Calculated properties

Task: estimate the DD-r2SCAN result for a substitutional Cl impurity (Cl_C) in cubic diamond (C) (net magnetization 1 μB (q = +2), 2 μB (q = +1)) (remark: the spin is unsure; such values missed their lab check).
Answer: ΔE_rel at q = +2, initial geometry q = +1 0.58 eV, Huang-Rhys parameter for charge state +2, from the relaxed geometry of charge state +1 7.1, ħω_eff, charge state q = +2, along the +2/+1 configuration coordinate 81 meV, ΔE_rel at q = +1, initial geometry q = +2 0.74 eV, Huang-Rhys parameter for charge state +1, from the relaxed geometry of charge state +2 9.7 and ħω_eff, charge state q = +1, along the +2/+1 configuration coordinate 77 meV

Q: What does r2SCAN give for a N–Ti defect pair (N_O–Ti_Mg) in MgO (charge +1, atom: O with 1 Ti at 2.04 Å and 5 Mg at 2.12 to 2.20 Å, 2.0 Å from the defect)?
A: The O Bader charge q (ground state) is -1.56 e and the shift in the QTAIM atomic charge of O from its value in the defect-free crystal is 0.11 e.

Task: estimate the PBEsol on HSE06 geometries result for a Mg–Mg defect pair (Mg_Ga–Mg_Ga) in beta-Ga₂O₃ (charge 0, spin 1, on the Ga site with 4 O at a mean 1.84 Å and the Ga site with 6 O at a mean 2.00 Å, about C1 symmetry, nucleus: Ga with 4 O at 1.82 to 1.88 Å, 1.88 Å from the atom with the most spin).
Answer: ⁶⁹Ga quadrupole coupling constant 21.3 MHz and site spin magnetisation (Voronoi-cell integration) -0.004 electrons

Q: What does HSE06-D3(BJ)//r2SCAN+rVV10 with a CCSD(T) cluster correction give for the etch step (*Si)2SiCl2 + Br(g) → (*Si)SiBrCl2 + *Si• (Br• breaking the Si-Si back bond; once the site has reacted with 1 Cl2) on Cl-terminated Si(100)-(2×1), one Cl per dimer atom (cell area 1.18 nm²) (remark: not checked against measurements; includes the strain of a crowded layer; without the halogen atom's spin-orbit coupling)?
A: The adsorption energy before reaction (negative if bound) is -0.21 eV.

Q: What does DD-PBE0 on r2SCAN geometries give for an extra Mo atom in amorphous TiSi2O6 (charge 0, mean over cells' lowest sites) (remark: not checked against measurements; a learned potential made the glass; charge or spin leaves the guest in some cells; an electronic state is unsure; this method may prefer other sites)?
A: The solution energy (atomic Mo reference) is -2.46 eV.

Task: estimate the rev-vdW-DF2 result for WSSe bilayer on the AbA BcB-to-AbA CaC sliding path, upper layer S-W-Se and lower layer Se-W-S (bottom to top) (out-of-plane pressure of 8 GPa, stacking labeled bottom to top, anions in uppercase) (remark: the same calculation in r2SCAN+rVV10 missed its lab check; sensitive to the choice of valence shells).
Answer: shear domain-wall width w from the Frenkel-Kontorova (FK) model 2.11 nm

Task: estimate the RPBE on rescaled rev-vdW-DF2 geometries result for inward S diffusion at Ta(110) (S areal density 1.6 nm⁻², from the energetically preferred site in the top 2.15 Å to that 2.15–4.3 Å below the surface) (remark: not checked against measurements; a host atom moved far off its site; the saddle leads to a state with a displaced host atom).
Answer: overall electronic energy barrier (w/o ZPVE) 1.85 eV

Task: estimate the ωB97M-V/C-PCM//B3LYP-D4 result for OH⁻-mediated Ge–Si bond breaking with N(CH₃)₄⁺ participation in the SiGe model compound GeH(SiH₃)(OH)-SiH₃ in water (explicit solvation by 3 extra waters, 1 molar etchant in preassociated form, direct channel, not via an adduct) (remark: this method missed its lab check).
Answer: Gibbs free energy of the reactant complex relative to the separated reactants at 25 °C -1.2 kJ/mol, free energy of activation for step 1 (Ge-Si bond rupture with Ge-O bond formation) relative to the separate reactants at 25 °C 73.4 kJ/mol, Gibbs free energy of the intermediate (bond cleaved, new group on the central atom) relative to the separated reactants at 25 °C 52.7 kJ/mol, Gibbs energy ΔG of transition state 2 (transfer of hydrogen) relative to the infinitely separated reactants at 25 °C 77.4 kJ/mol and ΔGPC relative to isolated reactants (T = 25 °C) -0.9 kJ/mol

Task: estimate the LC-ωPBE-D3(BJ)/SMD//B3LYP-D4 result for the aqueous cleavage of the Ge-O bond of Ge(OH)3-OH by HF with H3O⁺ (3 further explicit waters, etchant at 1 mol/L, its parts already together, associative path) (remark: this method missed its lab check; the change with temperature is unreliable).
Answer: lg(k/s⁻¹) per bond from Eyring theory at 80 °C and c(preassociated etchant) = 1 mol/L 5.5

Q: What does r2SCAN give for Cu on the B site in c-boron nitride (spin state with total moment 3 μB for defect charge +1 and 2 μB for defect charge 0) (remark: such values missed their lab check)?
A: The ΔE_rel at q = +1, initial geometry q = 0 is 0.35 eV, the Huang-Rhys parameter for charge state +1, from the relaxed geometry of charge state 0 is 4.7, the ħω_eff, charge state q = +1, along the +1/0 configuration coordinate is 53 meV, the ΔE_rel at q = 0, initial geometry q = +1 is 0.36 eV, the Huang-Rhys parameter for charge state 0, from the relaxed geometry of charge state +1 is 4.7 and the ħω_eff, charge state q = 0, along the +1/0 configuration coordinate is 55 meV.

Q: What does HSE06 give for a F–N defect pair (F_O–N_O) in o-HfO₂ (Pca2₁, No. 29) (charge +1, spin 1/2, on the O site with 3 Hf at a mean 2.10 Å and the O site with 3 Hf at a mean 2.10 Å, about C1 symmetry, nucleus: Hf with 5 O at 2.03 to 2.20 Å, 1 N at 2.16 Å and 1 F at 2.34 Å, 2.16 Å from the atom with the most spin) (remark: the electron may be partly the host's own; the isotropic part lacks core polarization)?
A: The isotropic hyperfine coupling constant of ¹⁷⁷Hf is -17.0 MHz and the axial part (A∥ − A_iso)/2 of the ¹⁷⁷Hf hyperfine tensor is -0.76 MHz.

Q: What does B3LYP-D4/C-PCM give for the third intermediate in the aqueous cleavage of the Si-N bond of Si(NHSiH3)2(NH2)-NHSiH3 (a cluster model of silicon nitride) by HF with HCl (3 further explicit waters, etchant at 1 mol/L, its parts already together, associative path; at this point: adduct)?
A: The distance between the central Si and the leaving N is 1.860 Å, the Si–F distance to the incoming group is 1.731 Å and the ∠(new bond, bond to LG) is 89 degrees.